First-principles data

Task: estimate the DFT (r2SCAN) result for CaLa4Mg5 (P4/mmm).
Answer: nearest-neighbour La–Mg distance 3.44 Å and nearest-neighbour Ca–Mg distance 3.45 Å

Q: What does DFT (r2SCAN) give for MgTa2Ru5B2 (P4/mbm)?
A: The nearest-neighbour Ru–B distance is 2.16 Å, the nearest-neighbour Ta–B distance is 2.58 Å and the nearest-neighbour Mg–Ru distance is 2.60 Å.

Q: What does r2SCAN+U give for SrNi2TeO6 (R3)?
A: The nearest-neighbour Te–O distance is 1.95 Å, the nearest-neighbour Ni–O distance is 2.00 Å and the nearest-neighbour Sr–O distance is 2.37 Å.

Task: estimate the r2SCAN+rVV10 result for C26H36B10O8 (P-1).
Answer: nearest-neighbour C–H distance 1.08 Å, nearest-neighbour H–B distance 1.18 Å, nearest-neighbour C–O distance 1.21 Å and C–C nearest-neighbor distance 1.39 Å

Q: What does r2SCAN+U give for Sr4Nb3MoO12 (Im-3m)?
A: The nearest-neighbour Nb–O distance is 1.97 Å, the nearest-neighbour Mo–O distance is 2.07 Å and the nearest-neighbour Sr–O distance is 2.86 Å.

Task: estimate the r2SCAN+rVV10 result for C8H28Cl8N4O2Sn (P-1).
Answer: nearest-neighbour H–O distance 0.97 Å, nearest-neighbour N–H distance 1.03 Å, nearest-neighbour H–C distance 1.09 Å, nearest-neighbour H–Cl distance 2.07 Å and nearest-neighbour Sn–Cl distance 2.45 Å

Task: estimate the DFT (r2SCAN) result for YbRuIrGe2 (I-4m2).
Answer: nearest-neighbour Ir–Ge distance 2.43 Å, nearest-neighbour Ru–Ge distance 2.43 Å and nearest-neighbour Yb–Ge distance 3.23 Å

Task: estimate the r2SCAN+U result for Li5Mn5O12 (C2/m).
Answer: nearest-neighbour Mn–O distance 1.89 Å and nearest-neighbour Li–O distance 1.92 Å